DFT results

We ran r2SCAN+rVV10 on the reaction B-O + NH3 → B-NH2 + H-O of one molecule with one B-O bond in borophosphosilicate glass with three B and two P to 14 Si (modelled as Si28B6P4O75) (at one 1.35 Å bond picked as typical, with the attacked B bonded to 3 O, and the leaving O to 1 B and 1 Si at an angle of 149° to the bond, in the product) (remark: the glass is a bond-switching model) and found that its distance from the attacked B to the leaving O is 2.20 Å, its distance from the attacked B to the molecule's N is 1.41 Å, its distance from the molecule's N to the transferred H is 3.48 Å and its distance from the leaving O to the transferred H is 0.98 Å.